Relaxed structures from a DFT study of K on Y's site in YAl3N4 (Cm)

They can include metastable forms and reference structures, such as a clean host or a free molecule. Learned potentials proposed many of the starting structures, and made any amorphous part.

A periodic cell (Al27KN36Y8, charge -1, net moment 1 μB), relaxed in DD-RSH-CAM with forces of up to 0.11 eV/Å left:
72
Lattice="0 -9.8123 0 9.1326 0 5.0285 -8.6343 -4.9061 5.0669" pbc="T T T"
K -0.042 -0.186 0.026
N 0.138 -4.899 1.269
N 0.161 -8.123 1.408
N 0.194 -1.807 1.596
Al 1.831 -8.191 2.076
Al 1.835 -4.913 2.05
Al 1.981 -1.617 2.146
Al -1.307 -8.168 2.44
Al -1.312 -4.908 2.427
Al -1.41 -11.419 2.503
N 4.69 -8.146 3.413
N -1.22 -6.515 3.445
N 4.713 -4.906 3.428
N -1.196 -3.261 3.423
N 4.666 -1.655 3.406
N -1.222 -9.806 3.467
N 1.283 -4.898 3.928
N 1.328 -11.438 4.004
N -4.629 -9.795 3.967
N 1.286 -8.175 3.988
N -4.637 -6.54 3.95
N -4.617 -3.25 3.959
Al 6.321 -8.186 4.422
Al -5.56 -4.892 4.446
Al 6.33 -4.907 4.445
Al 6.3 -1.605 4.396
Al -5.52 -11.439 4.463
Al 0.404 -9.804 4.479
Al -5.521 -8.163 4.46
Al 0.39 -6.536 4.458
Al 0.41 -3.257 4.468
Y 3.217 -8.174 5.022
Y -2.721 -6.548 5.03
Y 3.209 -4.895 5.026
Y -2.698 -3.258 5.034
Y 3.243 -11.423 5.069
Y -2.717 -9.799 5.066
N 3.372 -6.544 6.341
N -2.575 -4.902 6.327
N -2.568 -11.443 6.387
N 3.365 -9.782 6.393
N -2.563 -8.168 6.397
N 3.377 -3.258 6.354
N -5.812 -11.434 6.509
N 0.099 -9.801 6.521
N -5.801 -8.182 6.519
N 6.027 -8.165 6.506
N 0.098 -6.531 6.501
N -5.787 -4.908 6.546
N 6.032 -4.896 6.497
N 0.093 -3.259 6.491
N 6.024 -1.614 6.504
Al -0.865 -11.444 7.136
Al 5.063 -9.776 7.128
Al -0.858 -8.156 7.127
Al 5.059 -6.539 7.11
Al -0.885 -4.895 7.144
Al 5.059 -3.269 7.119
Al -4.052 -11.442 7.495
Al 1.884 -9.805 7.497
Al -4.04 -8.189 7.503
Al 1.899 -6.504 7.479
Al -3.981 -4.891 7.521
Al 1.895 -3.286 7.491
N 2.075 -4.893 8.375
N 2.017 -11.441 8.458
N 1.998 -8.16 8.476
N -1.604 -4.897 8.896
N -1.425 -11.44 9.001
N -1.426 -8.159 9.004
Y 0.518 -11.544 10.081
Y 0.5 -8.154 10.062

A periodic cell (Al27KN36Y8, charge +2, net moment 2 μB), relaxed in DD-RSH-CAM with forces of up to 0.14 eV/Å left:
72
Lattice="0 -9.8123 0 9.1326 0 5.0285 -8.6343 -4.9061 5.0669" pbc="T T T"
Y -0.023 -6.868 0.205
Y -0.023 -2.937 0.201
N -0.583 -10.433 0.969
N -0.587 -9.19 0.97
N 0.165 -4.903 1.083
Al 1.841 -4.905 1.979
Al -1.311 -4.904 2.247
Al -1.641 -11.282 2.402
Al -1.644 -8.343 2.401
Al 2.704 -8.206 2.454
Al 2.703 -1.607 2.452
N -1.07 -6.677 3.04
N -1.069 -3.134 3.045
N 4.494 -8.079 3.452
N 4.495 -1.736 3.452
N -1.32 -9.811 3.565
N 4.721 -4.907 3.579
N 1.283 -4.908 3.824
N 1.43 -1.57 3.85
N 1.431 -8.242 3.852
N -4.791 -9.813 4.038
N 7.236 -6.584 4.041
N 7.236 -3.228 4.04
N -4.421 -13.068 4.134
N -4.42 -6.559 4.132
Al 0.496 -6.629 4.196
Al 0.499 -3.185 4.194
Al 0.44 -9.812 4.427
Al -5.546 -11.526 4.533
Al 6.239 -8.171 4.46
Al -5.544 -8.101 4.532
Al 6.237 -1.643 4.461
Al 6.358 -4.906 4.562
K -7.05 -4.89 4.874
Y -2.245 -12.929 5.04
Y -2.245 -6.703 5.036
Y -2.886 -9.816 5.132
Al -4.427 -4.908 5.111
Y 3.132 -4.903 5.132
Y 3.211 -11.468 5.285
Y 3.215 -8.166 5.289
N -2.747 -4.912 6.052
N -0.075 -12.882 6.175
N -0.076 -6.747 6.175
N -5.793 -11.458 6.545
N -2.58 -11.408 6.48
N 5.798 -11.421 6.518
N -5.792 -8.167 6.544
N -2.583 -8.224 6.478
N 5.794 -8.204 6.518
N 0.117 -9.814 6.604
N 3.174 -9.818 6.561
N 3.258 -6.488 6.555
N 5.98 -4.906 6.552
N 3.259 -3.327 6.56
N -5.413 -4.907 6.735
Al -0.872 -11.364 7.18
Al 4.861 -9.813 7.237
Al -0.873 -8.264 7.179
Al -0.672 -4.909 7.181
Al 4.98 -6.483 7.262
Al 4.981 -3.33 7.264
Al 1.586 -6.555 7.367
Al 1.583 -3.263 7.365
Al -3.988 -11.348 7.595
Al -3.99 -8.28 7.594
Al 1.754 -9.815 7.727
Al -3.615 -4.907 7.707
N 1.016 -4.91 7.839
N 1.864 -11.58 8.62
N 1.865 -8.051 8.618
N -1.957 -4.907 8.701

A periodic cell (Al27KN36Y8, charge +2), relaxed in DD-RSH-CAM with forces of up to 0.19 eV/Å left:
72
Lattice="0 -9.8123 0 9.1326 0 5.0285 -8.6343 -4.9061 5.0669" pbc="T T T"
Y -0.023 -6.871 0.207
Y -0.02 -2.934 0.202
N -0.455 -10.431 1.083
N -0.461 -9.192 1.082
N 0.168 -4.903 1.086
Al 1.838 -4.907 1.977
Al -1.312 -4.906 2.248
Al -1.637 -11.276 2.409
Al -1.639 -8.348 2.408
Al 2.695 -8.208 2.443
Al 2.694 -1.603 2.441
N -1.076 -6.671 3.05
N -1.079 -3.142 3.051
N 4.484 -8.083 3.448
N 4.484 -1.734 3.449
N -1.342 -9.811 3.594
N 4.715 -4.907 3.577
N 1.419 -8.246 3.841
N 1.284 -4.906 3.823
N 1.417 -1.571 3.84
N -4.797 -9.812 4.022
N 7.232 -6.59 4.045
N 7.233 -3.223 4.044
N -4.418 -13.065 4.124
N -4.418 -6.563 4.124
Al 0.492 -6.625 4.191
Al 0.485 -3.189 4.191
Al 0.425 -9.813 4.428
Al 6.212 -8.163 4.449
Al 6.212 -1.651 4.449
Al -5.547 -11.526 4.521
Al -5.547 -8.1 4.523
Al 6.353 -4.906 4.563
K -7.043 -4.887 4.853
Y -2.248 -12.926 5.041
Y -2.251 -6.704 5.039
Y -2.909 -9.818 5.145
Al -4.433 -4.908 5.101
Y 3.13 -4.915 5.134
Y 3.191 -11.46 5.279
Y 3.194 -8.164 5.279
N -2.755 -4.91 6.051
N -0.077 -12.88 6.177
N -0.079 -6.748 6.173
N -5.791 -11.456 6.538
N -2.583 -11.412 6.489
N 5.807 -11.418 6.501
N -5.792 -8.17 6.54
N -2.585 -8.221 6.486
N 5.803 -8.208 6.502
N 5.98 -4.905 6.544
N 0.116 -9.813 6.609
N 3.174 -9.815 6.555
N 3.262 -6.495 6.554
N 3.261 -3.323 6.552
N -5.416 -4.906 6.727
Al -0.873 -11.364 7.181
Al 4.866 -9.814 7.224
Al -0.874 -8.262 7.179
Al -0.663 -4.91 7.174
Al 4.987 -6.485 7.253
Al 4.985 -3.327 7.253
Al 1.589 -6.559 7.364
Al 1.587 -3.259 7.364
Al -3.997 -11.348 7.593
Al -3.998 -8.279 7.591
Al 1.755 -9.815 7.724
Al -3.621 -4.908 7.7
N 1.024 -4.909 7.821
N 1.86 -11.577 8.616
N 1.862 -8.053 8.613
N -1.955 -4.906 8.709

A periodic cell (Al27KN36Y8, charge +2), relaxed in HSE06 with forces of up to 0.13 eV/Å left:
72
Lattice="0 -9.8123 0 9.1326 0 5.0285 -8.6343 -4.9061 5.0669" pbc="T T T"
Y -0.019 -6.877 0.212
Y -0.016 -2.929 0.207
N -0.437 -10.433 1.079
N -0.443 -9.191 1.078
N 0.172 -4.903 1.079
Al 1.841 -4.906 1.975
Al -1.311 -4.906 2.245
Al -1.64 -11.274 2.413
Al -1.643 -8.352 2.412
Al 2.686 -8.21 2.441
Al 2.684 -1.602 2.439
N -1.073 -6.673 3.041
N -1.075 -3.142 3.043
N 4.481 -8.083 3.454
N 4.482 -1.734 3.455
N -1.348 -9.812 3.603
N 4.712 -4.908 3.582
N 1.409 -8.253 3.838
N 1.287 -4.906 3.824
N 1.407 -1.562 3.837
N -4.804 -9.811 4.019
N 7.237 -6.589 4.047
N 7.237 -3.223 4.046
N -4.412 -13.063 4.125
N -4.412 -6.563 4.125
Al 0.496 -6.624 4.191
Al 0.491 -3.19 4.191
Al 0.415 -9.813 4.446
Al -5.55 -11.528 4.52
Al 6.214 -8.16 4.458
Al -5.549 -8.097 4.521
Al 6.214 -1.653 4.458
Al 6.36 -4.906 4.565
K -7.025 -4.887 4.83
Y -2.241 -12.925 5.033
Y -2.244 -6.705 5.031
Al -4.422 -4.908 5.1
Y 3.13 -4.912 5.138
Y -2.918 -9.817 5.151
Y 3.187 -11.463 5.279
Y 3.191 -8.163 5.279
N -2.744 -4.911 6.055
N -0.075 -12.881 6.169
N -0.078 -6.747 6.166
N -5.795 -11.457 6.536
N -2.587 -11.417 6.488
N 5.809 -11.416 6.498
N 3.17 -9.815 6.549
N -5.796 -8.168 6.537
N -2.589 -8.215 6.485
N 5.805 -8.208 6.498
N 5.979 -4.906 6.543
N 0.115 -9.813 6.605
N 3.262 -6.495 6.56
N 3.262 -3.321 6.56
N -5.417 -4.906 6.724
Al -0.874 -11.367 7.186
Al 4.866 -9.814 7.218
Al -0.875 -8.259 7.184
Al -0.68 -4.91 7.166
Al 4.992 -6.488 7.251
Al 4.991 -3.324 7.251
Al 1.583 -6.562 7.364
Al 1.582 -3.256 7.364
Al -4.006 -11.348 7.593
Al -4.007 -8.281 7.592
Al 1.752 -9.816 7.728
Al -3.619 -4.909 7.708
N 1.013 -4.91 7.825
N 1.859 -11.579 8.612
N 1.861 -8.053 8.609
N -1.945 -4.906 8.721

A periodic cell (Al27KN36Y8, charge -1, net moment 1 μB), relaxed in DD-RSH-CAM with forces of up to 0.20 eV/Å left:
72
Lattice="0 -9.8123 0 9.1326 0 5.0285 -8.6343 -4.9061 5.0669" pbc="T T T"
K -0.043 -9.625 0.025
N 0.137 -4.916 1.272
N 0.164 -1.692 1.401
N 0.191 -8.005 1.589
Al 1.836 -4.894 2.05
Al 1.975 -8.193 2.148
Al 1.832 -1.617 2.076
Al -1.314 -4.911 2.43
Al -1.302 -1.653 2.436
Al -1.408 -8.213 2.501
N 4.663 -8.167 3.404
N -1.198 -6.559 3.423
N 4.715 -4.917 3.429
N -1.221 -3.303 3.448
N 4.687 -1.675 3.411
N -1.222 -9.828 3.465
N 1.281 -4.906 3.926
N -4.637 -3.262 3.95
N 1.286 -11.442 3.987
N -4.627 -9.824 3.968
N 1.327 -8.176 4.008
N -4.617 -6.556 3.961
Al 6.298 -8.203 4.393
Al -5.555 -4.913 4.443
Al 6.333 -4.898 4.443
Al 6.316 -1.621 4.422
Al -5.524 -11.454 4.462
Al 0.405 -9.813 4.478
Al -5.52 -8.181 4.461
Al 0.407 -6.545 4.47
Al 0.39 -3.268 4.46
Y -2.696 -6.551 5.032
Y 3.208 -4.915 5.026
Y -2.722 -3.275 5.032
Y 3.217 -1.638 5.023
Y -2.715 -9.825 5.067
Y 3.245 -8.204 5.068
N -2.576 -4.915 6.33
N 3.375 -3.269 6.341
N -2.563 -11.46 6.396
N 3.365 -9.844 6.396
N -2.568 -8.182 6.387
N 3.38 -6.555 6.354
N -5.803 -11.442 6.521
N 0.1 -9.819 6.521
N -5.809 -8.185 6.508
N 6.027 -8.194 6.505
N 0.091 -6.551 6.494
N -5.791 -4.898 6.545
N 6.032 -4.915 6.494
N 0.098 -3.275 6.504
N 6.029 -1.644 6.508
Al -0.858 -11.462 7.127
Al 5.064 -9.845 7.128
Al -0.866 -8.179 7.138
Al 5.06 -6.541 7.121
Al -0.885 -4.912 7.142
Al 5.062 -3.272 7.11
Al -4.041 -11.445 7.503
Al 1.884 -9.83 7.501
Al -4.051 -8.194 7.496
Al 1.896 -6.534 7.489
Al -3.985 -4.931 7.519
Al 1.901 -3.319 7.477
N 2.073 -4.928 8.379
N 1.997 -11.476 8.476
N 2.017 -8.191 8.457
N -1.603 -4.91 8.896
N -1.427 -11.461 9.004
N -1.424 -8.173 9.003
Y 0.499 -11.466 10.061
Y 0.52 -8.097 10.077

A periodic cell (Al27KN36Y8, charge +1, atomic moments summing to 0.8 μB), relaxed in r2SCAN with forces of up to 0.21 eV/Å left:
72
Lattice="0 -9.8123 0 9.1326 0 5.0285 -8.6343 -4.9061 5.0669" pbc="T T T"
K -0.124 -9.948 0.218
Y 0.085 -3.028 0.21
N 0.124 -4.822 1.299
N 0.112 -8.052 1.496
Al 2.24 -1.559 1.928
Al 1.919 -8.2 2.046
Al 1.855 -4.892 2.057
N 0.399 -1.754 2.161
Al -1.392 -4.917 2.425
Al -1.462 -8.194 2.469
Al -1.444 -11.48 2.654
N 4.76 -8.12 3.443
N -1.209 -6.561 3.397
N 4.744 -4.905 3.442
N -1.321 -9.781 3.495
N -1.367 -3.36 3.531
N 4.623 -1.672 3.522
N 1.033 -1.68 3.58
N -4.655 -9.81 3.916
N 1.316 -8.191 3.928
N -4.658 -6.531 3.942
N 1.278 -4.923 3.912
N -4.726 -3.257 3.878
N 6.941 -0.023 3.855
N 7.309 -3.245 4.033
Al -5.55 -11.436 4.411
Al 0.301 -9.702 4.446
Al -5.523 -8.177 4.412
Al 0.408 -6.567 4.448
Al -5.653 -4.886 4.388
Al 6.353 -8.111 4.509
Al 6.373 -4.889 4.474
Al 0.274 -3.405 4.462
Al 6.292 -1.701 4.561
Y 2.926 -11.448 4.961
Y 3.244 -8.211 5.017
Y -2.714 -6.543 5.044
Y 3.218 -4.92 5.04
Y -2.899 -13.125 5.125
Y -2.794 -9.774 5.133
N 3.343 -9.877 6.34
N -5.926 -4.83 6.307
N 3.355 -3.213 6.292
N -2.551 -11.451 6.398
N 3.34 -6.583 6.371
N -2.414 -4.944 6.362
N 0.154 -3.244 6.447
N -5.819 -11.426 6.495
N 0.128 -9.82 6.459
N -5.731 -8.183 6.461
N 5.995 -8.181 6.493
N -2.522 -8.131 6.468
N 0.14 -6.575 6.473
N 5.999 -4.918 6.477
N 6.101 -1.655 6.543
Al -0.836 -11.458 7.107
Al 5.043 -9.84 7.098
Al 5.027 -6.538 7.12
Al -0.722 -4.922 7.143
Al 5.034 -3.272 7.093
Al -0.808 -8.157 7.183
Al -4.026 -11.43 7.521
Al 1.869 -9.805 7.497
Al 1.85 -6.55 7.482
Al 1.888 -3.292 7.475
Al -4.006 -8.187 7.551
Al -3.387 -4.914 7.884
N 1.975 -11.449 8.434
N 1.904 -4.918 8.372
N 1.923 -8.191 8.54
N -1.38 -11.43 9.004
Y 0.538 -11.415 10.062
